We ran r2SCAN on Ti4Co4Si7 (space group I4/mmm) and found that its E_form is -0.70 eV atom⁻¹. When NiZrI6 (space group R3) is calculated with r2SCAN+rVV10, the E_form is -0.78 eV atom⁻¹. When La2SbAs2 (space group P4/nmm) is calculated with r2SCAN, the E_form is -1.35 eV atom⁻¹. We ran r2SCAN on Tc3Ni (space group P63/mmc) and found that its E_form is -0.12 eV atom⁻¹. We ran r2SCAN on LiHf2N2Cl2 (space group R-3m) and found that its E_form is -1.85 eV atom⁻¹. We ran r2SCAN+rVV10 on MgPSe3 (space group R-3) and found that its E_form is -0.73 eV atom⁻¹. We ran r2SCAN+rVV10 on K2SrI4 (space group I-42d) and found that its E_form is -1.79 eV atom⁻¹. We ran r2SCAN on SrBi2O6 (space group P-31m) and found that its E_form is -1.49 eV atom⁻¹. When NaFeO2 (space group Fd-3m) is calculated with r2SCAN+U, the E_form is -1.77 eV atom⁻¹. Experiment gives Na2Fe2O4 (phase not stated) a formation enthalpy of -1330.5 kJ/mol, or -1.7237 eV/atom (298 K). We ran HSE06 on Li2Fe3VO8 (space group Imm2) and found that its E_form is -2.01 eV atom⁻¹. We ran PBE on GdAu6Si2 (space group P4/mmm) and found that its E_form is -0.36 eV atom⁻¹. When Rb2NaCrF5 (space group P4/mmm) is calculated with HSE06, the E_form is -2.81 eV atom⁻¹. We ran r2SCAN+rVV10 on Ca4CoO5 (space group R-3m) and found that its E_form is -2.81 eV atom⁻¹. When Lu2ZnTiO6 (space group R3) is calculated with r2SCAN, the E_form is -3.18 eV atom⁻¹. We ran r2SCAN+D4 on GeS2Br6F6 (space group R-3m) and found that its E_form is -1.17 eV atom⁻¹. When ZrGeTe4 (space group Cmc21) is calculated with r2SCAN+rVV10, the E_form is -0.60 eV atom⁻¹. When Ba2CoTaO6 (space group P4/mbm) is calculated with r2SCAN+U, the E_form is -2.84 eV atom⁻¹. When RbAu3Sn2 (space group C2/c) is calculated with r2SCAN, the E_form is -0.24 eV atom⁻¹. We ran r2SCAN on OsRhAl2 (space group I4/mmm) and found that its E_form is -0.83 eV atom⁻¹. We ran r2SCAN on Ti2Ge3O10 (space group Pmn21) and found that its E_form is -2.41 eV atom⁻¹. When LaOS (space group Cmce) is calculated with vdW-DF-cx, the E_form is -2.76 eV atom⁻¹. When KAgFeTe2 (space group I-4m2) is calculated with r2SCAN+rVV10, the E_form is -0.42 eV atom⁻¹. When RbSnF3 (space group R3m) is calculated with HSE06+D3, the E_form is -2.54 eV atom⁻¹. We ran r2SCAN on Ti3Re3Si2B (space group P-6) and found that its E_form is -0.70 eV atom⁻¹. When GdPaO4 (space group P4/mmm) is calculated with PBE, the E_form is -3.66 eV atom⁻¹. When Na2NiO2 (space group Cmc21) is calculated with r2SCAN, the E_form is -1.39 eV atom⁻¹. When Ag2RaGeS4 (space group I-42m) is calculated with PBEsol, the E_form is -0.77 eV atom⁻¹. When Ba2EuCu3O7 (space group Pmmm) is calculated with r2SCAN, the E_form is -1.93 eV atom⁻¹. When SrCu2GeSe4 (space group Ama2) is calculated with r2SCAN, the E_form is -0.70 eV atom⁻¹. When CaGeF6 (space group Fm-3m) is calculated with r2SCAN, the E_form is -3.29 eV atom⁻¹. When V4C2N (space group P2/c) is calculated with r2SCAN, the E_form is -0.81 eV atom⁻¹. When Ti3VC4 (space group Pm-3m) is calculated with r2SCAN, the E_form is -0.86 eV atom⁻¹.